Calculated properties

In2N2P3Sc3 in C2/m was studied in r2SCAN meta-GGA, where its mean distance from N to its 6 nearest neighbours equals 2.485 Å and its mean distance from P to its 6 nearest neighbours equals 2.668 Å.